First-principles data

compound	symmetry	system	functional	remark	result
Si (silicon)	-	(As(Si) + B(Si)) complex, defect charge 0, point group C3v	RPBE at r²SCAN's lattice	-	mean bond length d_B–Si from the defect B to its 3 nearest Si atoms (64-atom host supercell, 1×1×1 k-mesh) 2.094 Å
a-HfO₂ (6.7 OH/nm²)	-	H2O adsorbed on a full inhibitor layer of butylamine (bound by BuNH2 + OH* → C4H10N* + H2O; 4.2 per nm²), surface cell area 1.19 nm², p = 10 Pa	transition-state theory on rev-vdW-DF2//r²SCAN+rVV10	r2SCAN+rVV10 missed its lab check on layers' densities and losses; one patch of a glass that a learned potential made	log10 of the equilibrium site occupancy (fraction of sites) by the intact molecule at 250 °C, neglecting reactions -5.5
a 3-atom Ag cluster on bare NiSi(010), in the setting Pnma, whose b is the shortest axis	-	lowest form found, including any reaction with the surface	r²SCAN+rVV10	it reacts with the surface, and a lower structure may well be missing; the thin slab distorts; the surface is metastable, as it has a lower form	min. d(Ag–Ag), intracluster 2.93 Å; shortest distance to a surface Si atom 2.46 Å; net Bader charge of the cluster -0.12 e; net Hirshfeld spin moment of the cluster 0.0 μB; E_adh, frozen free-cluster reference (positive = bound) 7.25 eV
one Mo atom on free-standing graphene with a trivacancy	-	-	rev-vdW-DF2 on r²SCAN+rVV10 geometries	the same calculation in r2SCAN+rVV10 missed its lab check; may not be converged	saddle-point energy for passing through, measured from the free-atom limit -7.80 eV; transition-state energy for passing through the sheet, relative to an adatom on the pristine sheet -7.45 eV
bare Ru(0001)	-	surface Ru atom (bonded to 9 Ru, and to C of the adsorbate; level with the adsorbate-free surface's top heavy atom; one of 2 alike) beside intact adsorbed hexafluorobutadiene, coverage 0.99 per nm²	RPBE ΔSCF on r²SCAN+rVV10 geometries	its lab check passed, but had no case like this	Ru 3d5/2 binding energy (referenced to the Fermi level, calibrated to one measured line) 279.66 eV; ΔBE(Ru 3d5/2) vs. the substrate peak -0.33 eV
clean Si(001)-(2×1) with a single subsurface C dopant atom just under the site	-	reaction SiH4(g) → SiH3* + H* (dissociative adsorption) at the two atoms of one dimer (bare Si and bare Si), 2.36 nm² slab cell	r²SCAN+rVV10	-	zero-point vibrational energy (ZPVE) correction to the barrier height, measured from the adsorbed state 0.00 eV; ΔE_ZPE of the TS with respect to the separated reactants 0.03 eV; ZPE contribution to the adsorption energy of the precursor state before reaction 0.03 eV; zero-point vibrational contribution to the energy of reaction, with the separated reactants as the zero of energy and the product as the final state 0.07 eV
β-Si3N4	P63/m	P on N's site, 6h N site, charge +1, 1 unpaired electron	HSE06	its small supercell probably lowers the symmetry	nearest-neighbor P–Si distance (2 Si atoms) 2.10 Å; spring constant along the P–Si axis for each of the 2 nearest Si atoms 17.7 eV/Å²; d(P–Si) for the 3rd nearest Si atom 2.16 Å; k_stretch(P–Si) for the 3rd nearest Si 12.0 eV/Å²
Ir(111) surface reaction C2(ad) → 2 C(ad)	-	-	harmonic transition-state theory on rev-vdW-DF2	this method missed its lab check on barriers	log10 of the forward rate coefficient in s⁻¹ at 200 °C 2.8; log10 of the forward rate coefficient in s⁻¹ at 300 °C 4.6; log10 of the forward rate coefficient in s⁻¹ at 400 °C 5.8; base-10 logarithm of the per-site reverse rate constant in s⁻¹ at 300 °C and unit coverages -3.3
dissociative ionization of gaseous HfF(NH₃) to HfF⁺ + NH₃ + 2e⁻ by electron impact	-	-	r²SCAN-D4//ωB97X-D3(BJ)	not checked against measurements	0 K thermochemical limit for the reaction 8.01 eV
Sc-doped Pbcn HfO₂ (6.25 cat.% Sc) with compensating O vacancies on 1.56% of O sites	-	fully relaxed Hf₃₀Sc₂O₆₃ supercell, one special quasi-random structure	r²SCAN+rVV10	-	average Bader charge of Sc 2.12 e; average Bader charge of Hf 2.73 e; average Bader charge of O -1.37 e
gas-phase reaction AsH2(OMe) → AsH + MeOH	-	-	r²SCAN-D4//PBE0-D3(BJ)	not checked against measurements; the products need a change of spin	Δ‡H at 298 K (one step) 200.5 kJ/mol
amorphous-phase InGaZnO₄	-	O atom (bonded to 1 In, 1 Ga and 1 Zn; 3.66 Å from the defect) at interstitial H (charge +1; as a hydroxyl; nearest metals Zn at 2.5 Å, In at 2.6 Å, Ga at 3.0 Å, In at 3.0 Å and In at 3.2 Å)	r2SCAN	such values missed their lab check; a learned potential made the glass; includes a lasting rearrangement of the glass	oxygen-17 quadrupolar coupling C_Q 3.68 MHz; η (EFG) 0.74
(Zn, Si)-codoped w-Al₀.₆₇Sc₀.₃₃N with Zn on 4.17% and Si on 4.17% of cation sites	-	fully relaxed, single Al₂₈Sc₁₆Si₂Zn₂N₄₈ SQS, single domain	r²SCAN+rVV10	not checked against measurements	piezoelectric coefficient e33 2.48 C/m²; piezoelectric coefficient e31 -0.72 C/m²; piezoelectric coefficient e15 -0.26 C/m²; piezoelectric modulus e31,f of a laterally clamped film -2.30 C/m²
BH₂Cl/Rh(211)	-	-	optB88-vdW//rev-vdW-DF2	the same calculation in rev-vdW-DF2 missed its lab check	ΔE_ads (negative for stable adsorption) -2.32 eV; formation energy E_f with respect to gaseous BH₃, HCl and H₂ -3.28 eV
amorphous Al₂O₃ on an amorphous InGaZnO₄ substrate	-	added N atom (bonded to 1 O at 1.54 Å, 1 Al at 1.87 Å, 1 Ga at 2.05 Å and 1 In at 2.26 Å; at the interface) at an O vacancy with added NH (charge +2; 1.4 Å into the amorphous InGaZnO4 from the interface) in a stack	PBEsol ΔSCF on HSE06 geometries	atoms' shifts narrowly missed their lab check; one small model of the interface; includes a wider rearrangement of the stack; the passivant doesn't stay bonded at the defect; a final state kept from drawing electrons into an empty level	N 1s peak position (binding energy, amorphous InGaZnO₄ VBM at zero, calibrated to one experimental peak) 397.64 eV
reaction NiCp2* + H* → Ni(Cp)* + CpH* on Si-terminated NiSi2(111)	-	-	RPBE//rev-vdW-DF2	this method puts whole depositions too far uphill	ΔE of reaction with adsorbates at infinite separation -1.62 eV
BP	F-43m	In on B's site at the coherent twin boundary on (111), a rotation twin, charge 0	r²SCAN (VASP)	-	minimum In–P separation for the site nearest the fault plane 2.319 Å; off-center displacement of In at the site closest to the fault plane 0.03 Å; Q_Bader(In), far from the fault 0.8 e; distance from In to its nearest P neighbor in the bulk-like region far from the fault 2.317 Å; In off-site displacement (far from the fault plane) 0.01 Å; V_rel (far from the fault) 22.3 Å^3
amorphous In-Ga-Zn oxide (In:Ga:Zn = 1:1:2)	-	mean spectrum of 8 random O atoms, defect-free, quenched sample 3, 1 eV broadening, energy scale calibrated to ZnO's measured peak	r²SCAN with a full core hole	not checked against measurements; a learned potential made the glass	absorption cross-section at the only O K-edge peak 0.98 Mb
polar orthorhombic (Pca21) HfO₂ with Ca on 3.12% of the cation sites and Nb on 6.25% of the cation sites	-	fully relaxed Hf₂₉Nb₂CaO₆₄ supercell, one special quasi-random structure	HSE06	-	orientationally averaged static dielectric constant, clamped cell 22.1; clamped static relative permittivity along a (long axis) 19.4; static relative permittivity ε_r along the b axis at constant strain 24.2; static dielectric constant along the polar c axis at fixed strain 22.6
wurtzite GaN with Ca on 33.3% of the cation sites and Ta on 16.7% of the cation sites	-	stress-free, one quasi-random Ga24Ca16Ta8N48 cell, single domain	r²SCAN+rVV10	not checked against measurements	piezoelectric coefficient e31 -0.20 C/m²; piezoelectric coefficient e15 -0.33 C/m²; piezoelectric modulus e31,f of a laterally clamped film -1.10 C/m²
methyl-functionalized amorphous SiO₂ representing SiOCH (Si-CH₃ density 2.8 nm⁻², OH density 1.4 nm⁻²) after the surface reaction O-H* + MoO₂Br₂ → O-MoO₂Br* + HBr	-	reaction MoO2Br* + H2 → MoHO2* + HBr, lateral cell area: 1.45 nm²	r²SCAN+rVV10	one patch of a glass that a learned potential made; the slab may have a lower form	Bader charge on the reacting Mo atom in the transition state 2.51 e; Bader charge on the reacting Br atom in the transition state -0.29 e
surface reaction SiH₂CH₃* → SiHCH₃* + H* on the Si-terminated PtSi(011) surface (axes b < a < c)	-	-	RPBE//rev-vdW-DF2	not checked against measurements	ΔE of reaction with adsorbates at infinite separation -0.13 eV
H-covered Si0.75Ge0.25(001)-2×1, strained to the lattice of Si (−1.0%)	-	reaction BH3(g) + H* → BH2* + H2(g) (exchange with a surface group; the two bonds swap partners) at a surface Si atom, 2.36 nm² cell	HSE06-D3(BJ)//r²SCAN+rVV10	not checked against measurements; one random arrangement of the alloy; other bonds change too	overall reaction energy, from separated reactants to separated products -0.15 eV
pristine W(110)	-	reaction BuNH2 → C4H10N* + H* (by N-H scission; BuNH2 = butylamine), surface cell area 1.13 nm², p = 10 Pa	transition-state theory on r²SCAN+rVV10	this method missed its lab check on sticking probabilities; with estimated vibrations	log₁₀ of the net reaction rate per surface site (s⁻¹) at 150 °C, side reactions ignored 2.8; log₁₀ of the net reaction rate per surface site (s⁻¹) at 250 °C, side reactions ignored 4.2; log₁₀ of the net reaction rate per surface site (s⁻¹) at 350 °C, side reactions ignored 4.4; log₁₀ of the net reaction rate per surface site (s⁻¹) at 450 °C, side reactions ignored 4.3